Calculated properties

## W2Se3Te (P-3m1)
LDA results
remark: doubtful: it includes the strain energy of another functional's geometry
relative energy vs. the P3m1 ordering with 6% heteroatomic pairs: 1.422 meV per atom

## SnZn$_{3}$O$_{4}$ (tin zinc oxide) (Cm)
GGA-PBEsol results
electron band mass: 0.61 mₑ

## LiMn$_{4}$O$_{8}$ (lithium manganese oxide) (R$\bar{3}$m)
MS2 results
remark: doubtful: it includes the strain energy of another functional's geometry
E$_{form}$: -2.04 eV/atom

## intermetallic AuBi (P3m1), in the unit cell of AuIn
LDA results
density of electronic states g(E) within roughly 0.4 eV on either side of the Fermi level: 0.463 states/eV per atom

## TaVN$_{2}$ (tantalum vanadium nitride) (Amm2)
rSCAN results
density of electronic states g(E) within roughly 0.4 eV on either side of the Fermi level: 0.126 states/eV per atom

## Hf2SSe2Te, sheet
GGA-PBE results
remark: doubtful
electron work function: 4.90 eV

## Bi$_{2}$Te$_{3}$ (bismuth telluride) (R$\bar{3}$m)
PBE+D3(BJ) results
calculated direct gap E$_{g}$,dir: 0.240 eV
observed: smallest direct gap = 0.18 eV

## MoP (P-6m2), -2.4% biaxial strain in the (0001) plane
GGA-PBE results
lowest optical phonon frequency at Γ (imaginary shown as negative): 406.3 cm-1

## AlGaPAs (Pmm2), +1% (001) biaxial strain
GFN1-xTB (tight binding) results
volume: 22.4 Å3/atom

## SnHf$_{2}$SiO$_{8}$ (I$\bar{4}$m2), +1.5% (100) biaxial strain
r²SCAN results
lowest optical phonon frequency at Γ (imaginary shown as negative): -39.50 cm-1
average high-frequency dielectric constant: 4.022
static refractive index n(0) averaged over directions: 2.005

## BiSbSeTe$_{2}$, two-dimensional (2D) nanosheet, +1% equibiaxial in-plane strain
HSE results
remark: doubtful
electron affinity: 4.42 eV

## LiRu3Si2 (P6/mmm)
GGA-PBEsol results
volumetric mass density: 6.584 g/cm^3
mean nearest-neighbor separation: 2.529 Å
cell length a: 5.364 Å
c-axis lattice parameter: 3.707 Å
mean Li-site bond distance (CN = 20): 3.256 Å

## TiSi$_{3}$O$_{8}$ (P3), at 1.5 GPa
rigid-ion Morse (force field) results
volume: 17.6 Å3/atom

## AuBiNb$_{2}$O$_{6}$ (gold bismuth niobium oxide) (Pmm2)
GGA-PBEsol results
calculated direct gap E$_{g}$,dir: 0.810 eV

## SnSi3 (P-3m1), -0.5% biaxial strain in the (10-10) plane
PBE0 results
calculated energy band gap: 1.06 eV

## wurtzite AlP (P6$_{3}$mc), -2.4% (11$\bar{2}$0) biaxial strain
WC results
calculated energy band gap: 1.33 eV
observed: unstrained AlP (F-43m): band gap = 2.45 eV (300 K, indirect)

## Mo2S3Te, sheet, +1.5% biaxial strain in its plane
GLLB-SC results
electron band mass: 0.42 mₑ

## Bi$_{7}$AsTe$_{4}$ (P3m1)
revPBE+D3(BJ) results
remark: doubtful: it includes the strain energy of another functional's geometry
E$_{form}$: -0.08 eV/atom

## ThOs2B2 (Fddd)
r²SCAN+SOC results
calculated energy band gap: 0.00 eV

## CdInAlO4 (R3m), -1.5% uniaxial strain along [0001]
MACE-MPA-0 (machine-learned potential) results
volume: 12.6 Å3/atom

## orthorhombic NbBiO$_{4}$, +4.5% [100]/[010] shear strain
PET-OMat-S (machine-learned potential) results
strain energy: 2.426 meV per atom
shear stress component: 1.220 GPa

## Hf$_{2}$Si$_{2}$PCl (P4mm)
PET-OMAD-S (machine-learned potential) results
lowest optical phonon frequency at Γ (imaginary shown as negative): 99.83 cm-1

## intermetallic V$_{3}$Ga (Cmmm)
revPBE results
density of electronic states g(E) within roughly 0.2 eV on either side of the Fermi level: 1.036 states/eV per atom
mean carrier speed at the Fermi energy: 2.982 10⁵ m/s

## FeSe (iron selenide), two-dimensional (2D) nanosheet, -1% equibiaxial in-plane strain
GGA-PBEsol results
remark: doubtful
density of electronic states g(E) within roughly 0.2 eV on either side of the Fermi level: 0.705 states/eV per atom
strain energy: 2.022 meV per atom
average in-plane stress (tensile positive): -0.980 N/m

## Sn$_{2}$ZnGeO$_{4}$ (Cm), at 2 GPa
rev-vdW-DF2 results
electron band mass: 1.12 mₑ

## Ge2Sb2Se2Te3 (Cm)
GGA-PBEsol results
remark: doubtful: it includes the strain energy of another functional's geometry
E$_{form}$: -0.09 eV/atom

## InAl$_{5}$As$_{6}$ (indium aluminum arsenide) (P3m1)
HSE06@PBE results
calculated direct gap E$_{g}$,dir: 1.832 eV

## ordered Ta$_{0.5}$Nb$_{0.5}$N (Pm)
r²SCAN+rVV10 results
density of electronic states g(E) within roughly 0.4 eV on either side of the Fermi level: 0.119 states/eV per atom

## tetragonal Pb5SSeTe3 (I4mm, No. 107), -1.6% strain applied along the [001] axis
LDA results
remark: doubtful: the gap is so narrow that the bands may be crossed or inverted
calculated energy band gap: 0.14 eV

## LiMgH2 (P4/mmm), at 10 GPa
GGA-PBEsol results
cell length a: 3.594 Å
c-axis lattice parameter: 2.952 Å
volumetric mass density: 1.448 g/cm^3
mean nearest-neighbor separation: 1.929 Å

## ordered ZnSe$_{0.4}$Te$_{0.6}$ (I$\bar{4}$m2), uniaxial strain ∥ [001]: -3%
GGA-PBE results
strain energy: 3.194 meV per atom
stress along the uniaxial loading direction (positive for tension): -1.190 GPa

## Sb3AsSe3 (R3m), +2.4% uniaxial strain along [1-100]
PET-OMAD-S+D3(BJ) (machine-learned potential) results
strain energy: 1.513 meV per atom
stress along the uniaxial loading direction (positive for tension): 0.743 GPa